DFT results

Formula & Space group & Case & Theory & Remark & Highest-frequency Γ mode without LO–TO splitting [cm-1] & measured \\
\hline
ZnSnPbCl6 & P312 & - & PET-OMat-S (machine-learned potential) & without LO-TO splitting & 244 & - \\
molybdenum iron gallium germanide MoFeGa2Ge2 & P-4m2 & - & PET-OMat-S (machine-learned potential) & without LO-TO splitting & 245 & - \\
NaNCO & R3m & - & DFT-LDA & without LO-TO splitting & 2282 & - \\
Ru-Co-Ni compound Ru2Co3Ni3 & P-4m2 & - & PET-OMat-S (machine-learned potential) & without LO-TO splitting & 236 & - \\
Lu-Cu-Li compound LuCu2Li & Fm-3m & - & vdW-DF-cx & without LO-TO splitting & 376 & - \\
LiAg3Cl4 & P-43m & - & DFT (PBE) & without LO-TO splitting & 302 & - \\
Cd2TeSe & P-4m2 & -4.5% biaxial strain in the (001) plane, other dimensions held & PBEsol+D3(BJ) & without LO-TO splitting & 223 & - \\
titanium oxide TiO2 & P4_2/mnm & in the unit cell of SnO2 & DFT (PBE) & without LO-TO splitting & 602 & unstrained TiO2 (rutile, P42/mnm): highest zone-centre phonon 826 cm⁻¹ (single crystal, B2g mode) \\